Calculated properties

| compound | symmetry | case | method | remark | result | experiment |
|---|---|---|---|---|---|---|
| Ti2VRh | P4/mmm, #123 | - | DFT-r2SCAN | - | ρ 7.033 g/cm³; average distance from each atom to its closest neighbor 2.675 angstrom; lattice parameter a 3.046 angstrom; cell length c 6.351 angstrom; mean bond length between the Ti site and its 14 nearest neighbours 2.853 angstrom | - |
| WSTe | P-3m1, #164 | ε_biax = +1.6% in the (0001) plane | DFT (LDA) | doubtful: the gap is so narrow that the bands may be crossed or inverted | calculated lowest direct bandgap 1.311 eV | - |
| 1T-PtS2 | P-3m1, #164 | ε_biax = -3% in the (10-10) plane | HSE06+D3 | - | cell length c 5.017 angstrom; ρ 8.081 g/cm³; average distance from each atom to its closest neighbor 2.356 angstrom; shortest S–neighbor distance in the first coordination shell 2.356 angstrom; maximum distance from S to its first-shell neighbors 2.375 angstrom | unstrained PtS2 (CdI2 type (C6), P-3m1): a = 3.54, c = 5.02 Å; unstrained PtS2 (P-3m1): density = 7.66 g/cm³ (298 K) |
| V3ZnCu | I4mm | - | DFT-PBEsol | - | basal-plane resistivity scaling figure of merit (ρ_0λ) 11.71 10⁻¹⁶ Ω m²; ρ × λ parallel to the c axis 10.77 10⁻¹⁶ Ω m²; Hill-averaged Poisson ratio 0.343; polycrystalline P-wave velocity 5.842 km s⁻¹; transverse elastic wave velocity in the polycrystal 2.855 km s⁻¹; Debye temperature from elastic constants 408.6 K | - |
| KRhS2 | R-3m | - | DFT-PBEsol | - | hole effective mass (harmonic mean over directions) 1.186 m0; Voigt–Reuss–Hill shear modulus 38.97 GPa; E_VRH 99.10 GPa; C11 159.7 GPa; C12 49.41 GPa | - |
| WAs2 | C2/m | - | PET-OMat-S (machine-learned potential) | - | average volume per atom 17 Å3/atom | - |
| Nb4V3Mo2 | P-3m1, #164 | - | DFT-r2SCAN | - | average volume per atom 16 Å3/atom | - |
| YGaTe3 | Cmc21 | - | rVV10 | doubtful: the gap is so narrow that the bands may be inverted | electron band mass 0.38 m0 | - |
| Cd2Hg3Zn3S8 | P3m1 | - | DFT-r2SCAN | - | average volume per atom 23 Å3/atom | - |
| Rb2MnI4 | I4/mmm, #139 | ε_biax = -2.25% in the (001) plane | DFT-PBEsol | - | highest Γ-point phonon frequency of the simulation cell 167.3 cm⁻¹; highest spin moment of any atom 4.300 μB; E_strained − E_unstrained 3.963 meV/atom; mean in-plane stress σ_∥ (positive = tensile) -0.731 GPa | - |
| Na2ScGaS4 | I-4, #82 | - | DFT (LDA) | doubtful | hole effective mass (harmonic mean over directions) 3.035 m0 | - |
| RhAg4 | I4/m, #87 | - | optB88-vdW | - | average volume per atom 17 Å3/atom | - |
| MnSi2 | P6_422, #181 | - | DFT-r2SCAN | - | near-Fermi-level density of states (DOS, window half-width ≈ 0.2 eV) 0.273 states/eV per atom; spin polarization near the Fermi level 99.92 %; highest spin moment of any atom 1.195 μB | - |
| AgAlSe2 | P3m1, #156 | +0.75% strain applied along the [1-100] axis | DFT-HSE06 | - | mean transverse strain ε_trans -0.203 % | - |
| CuMn2InS4 | I-42m, #121 | keeping the CuMn2InSe4 lattice | B3LYP | without LO-TO splitting | maximum zone-center phonon frequency (no LO-TO splitting) 261 cm⁻¹ | - |
| CuPdP | P4/nmm, #129 | - | PBEsol+DMFT | - | largest long-lived d-shell local moment in the paramagnetic state 0.030 μB; maximum instantaneous local moment of a d shell 0.776 μB; m*/m_band 1.028 | - |